Within DFT-PBEsol, SrTa2Sb2O11 (Cm) is found to have a formation energy of -2.21 eV per atom. Within r2SCAN+D3(BJ), C$_8$H$_8$OSe$_2$ (P$\bar{1}$, No. 2) is found to have a mean atomic volume of 10.8 Å³/atom. Within DFT-PBEsol, AgCuF6 (P312) (+1.2% shear strain between [1-100] and [0001]) is found to have a reflectance R at λ = 589 nm of 56.63 %, an optical constant n at 589 nm of 1.386, a 589 nm extinction coefficient of 2.662, an optical constant n at 193 nm of 0.927 and a 193 nm extinction coefficient of 0.137. Within TASK, Cd$_7$SSe$_5$Te (R3m, No. 160) is found to have a calculated band gap E$_g$ of 0.00 eV. Within PET-OMat-S (machine-learned potential), Sc$_4$Pd$_2$AgIn (R$\bar{3}$m, No. 166) is found to have a mean atomic volume of 19.8 Å³/atom. LiTiCoSn (F$\bar{4}$3m, No. 216) was studied in PET-OMat-S (machine-learned potential) (remark: without LO-TO splitting), where its highest phonon wavenumber at q = 0 (without LO–TO splitting) equals 434 1/cm. Within WC, ZrScFe$_7$ (Cm, No. 8) is found to have a net spin moment of 1.59 μB per atom. ordered In$_{0.5}$Al$_{0.5}$As (P3m1, No. 156) was studied in DFT-PBEsol, where its orientationally averaged effective hole mass (harmonic average) equals 0.119 m0.